{"compound": "tetragonal Co2PtPd", "space_group": "P4/mmm, tetragonal", "system": "uniaxial strain ∥ [001]: +1%, transverse dimensions constant", "method": "PBEsol", "mean distance to the nearest neighbour [Å]": 2.625, "shortest distance from Co to its first shell of neighbours [Å]": 2.622, "longest distance from Co to its first shell of neighbours [Å]": 2.645}
{"compound": "tetragonal Sr2ErPt4Si3", "space_group": "P-4m2, tetragonal", "system": "lattice parameters set to Sr2ErPt4Ga3 values", "method": "PBEsol", "mean distance to the nearest neighbour [Å]": 2.700, "mean distance from the Si site to its first shell of neighbours [Å]": 2.687}
{"compound": "monoclinic Mg4In4Sn", "space_group": "Cm, monoclinic", "system": "lattice parameters set to Mg4In4Ga values", "method": "r2SCAN", "mean distance to the nearest neighbour [Å]": 3.045, "mean distance from the Sn site to its 12 nearest neighbours [Å]": 3.203}
{"compound": "tetragonal Ca4Rh2Au2CN", "space_group": "I4/mmm, tetragonal", "system": "lattice parameters set to Sr4Rh2Au2CN values", "method": "r2SCAN", "mean distance to the nearest neighbour [Å]": 2.477, "mean distance from the Ca site to its 2 nearest neighbours [Å]": 2.703}
{"compound": "trigonal VWSi2C4", "space_group": "P3m1, trigonal", "system": "lattice parameters set to NbWSi2C4 values", "method": "r2SCAN", "mean distance to the nearest neighbour [Å]": 1.945, "mean distance from the V site to its 4 nearest neighbours [Å]": 1.980}
{"compound": "Cu4Hg2SnGeSe8", "space_group": "Amm2", "system": "+1.5% shear strain between [010] and [100]", "method": "r2SCAN", "mean distance to the nearest neighbour [Å]": 2.457, "longest distance from Se to its first shell of neighbours [Å]": 2.709}
{"compound": "orthorhombic Ag2Te3", "space_group": "Fdd2, orthorhombic", "system": "sheared by +3.6% between the [001] and [100] axes", "method": "r2SCAN", "mean distance to the nearest neighbour [Å]": 2.760, "shortest distance from Te to its first shell of neighbours [Å]": 2.726, "longest distance from Te to its first shell of neighbours [Å]": 3.277}
{"compound": "La4Sn3", "space_group": "R-3", "system": "on the lattice of La4Zn3", "method": "r2SCAN", "mean distance to the nearest neighbour [Å]": 3.180, "mean distance from the Sn site to its 14 nearest neighbours [Å]": 3.552}
{"compound": "rhombohedral V6C3N", "space_group": "R3, rhombohedral", "system": "lattice parameters set to Ta6C3N values", "method": "r2SCAN", "mean distance to the nearest neighbour [Å]": 2.144, "mean distance from the V site to its 4 nearest neighbours [Å]": 2.182}
{"compound": "tetragonal BaCoSn3", "space_group": "I4mm, tetragonal", "system": "sheared by +2.4% between the [110] and [001] axes", "method": "r2SCAN", "mean distance to the nearest neighbour [Å]": 2.716, "shortest distance from Ba to its first shell of neighbours [Å]": 3.461, "longest distance from Ba to its first shell of neighbours [Å]": 3.895}
{"compound": "orthorhombic PbSnS2", "space_group": "Amm2, orthorhombic", "system": "biaxially strained by +2% in the (001) plane, cell otherwise fixed", "method": "r2SCAN+rVV10", "mean distance to the nearest neighbour [Å]": 2.620, "shortest distance from Sn to its first shell of neighbours [Å]": 2.521, "longest distance from Sn to its first shell of neighbours [Å]": 2.521}
{"compound": "cubic Sr2BiTaO6", "space_group": "Fm-3m, cubic", "system": "lattice parameters set to Ba2BiTaO6 values", "method": "HSE06", "mean distance to the nearest neighbour [Å]": 2.230, "mean distance from the Sr site to its 12 nearest neighbours [Å]": 3.042}